Within r²SCAN+D4, the (11-20) face of BeCd3S2Te2 (space group R3m, #160) (10.5 Å film) is found to have an ionization potential (IP) of 5.64 eV.
Within HSE, the (11-20) surface of LaAgSeTe (space group R-3m) (4.7 Å film) is found to have an ionization potential (IP) of 5.44 eV.
The (110) face of AsGaInSb (space group P222_1, #17) (17.3 Å film) was studied in r²SCAN+rVV10+SOC, where its ionization potential (IP) equals 4.76 eV.
Within HSE, the (010) surface of Ag2NiGaF8 (space group Cmmm) (11.1 Å film) is found to have an ionization potential (IP) of 7.90 eV.
A two-dimensional crystal of tetragonal bismuth oxybromide (2 layers) was studied in LDA, where its ionization potential (IP) equals 7.20 eV. In the lab, BiOBr (P4/nmm) shows an ionisation energy of 5.94 eV (as-prepared powder, UPS).
A two-dimensional crystal of Mo3ReS10Ta (space group Cm, #8) (1 layer) was studied in r²SCAN+D3(BJ), where its ionization potential (IP) equals 5.43 eV.
The (110) face of BeN2OSr3 (space group P4/mmm, #123) (5.3 Å film) was studied in HISS, where its ionization potential (IP) equals 3.41 eV.
Within r²SCAN, the (100) face of ordered CdS0.4Te0.6 (space group Imm2, #44) (8.8 Å film) is found to have an ionization potential (IP) of 5.82 eV.